Calculated properties

1. CZr3 [R-3c]: DFT-HSE06 DOS within ~0.2 eV of EF 0.596 states/eV per atom
2. 1T-PtSe2 [P-3m1], +1.5% shear strain between [11-20] and [0001]: OFR2 DOS within ~0.2 eV of EF 0.173 states/eV per atom, mean carrier speed at the Fermi energy 3.397 10⁵ m/s
3. Nb2Ta2Ti [C2/m]: mBEEF DOS within ~0.2 eV of EF 1.462 states/eV per atom
4. ordered LuW0.5Mo0.5 [P4mm], on the lattice of Sc2WMo: DFT (LDA) DOS within ~0.2 eV of EF 0.731 states/eV per atom, mean carrier speed at the Fermi energy 4.154 10⁵ m/s
5. Mo3W5 [Cmmm], on the lattice of Ta3W5: DFT-r2SCAN DOS within ~0.2 eV of EF 0.438 states/eV per atom
6. Co3Mn [R-3m]: DFT-PBEsol (remark: doubtful) DOS within ~0.2 eV of EF 1.566 states/eV per atom, mean carrier speed at the Fermi energy 2.892 10⁵ m/s, degree of spin polarisation around EF -17.59 %, modulus of rigidity (Hill average) 132.0 GPa, VRH Young's modulus 329.3 GPa, elastic constant C11 439.4 GPa
7. AlNZr2 [R-3m], on the lattice of Zr2InN: PBEsol+SOC DOS within ~0.2 eV of EF 0.413 states/eV per atom
8. Pd2Zn3 [P-3m1]: optB88-vdW DOS within ~0.2 eV of EF 0.366 states/eV per atom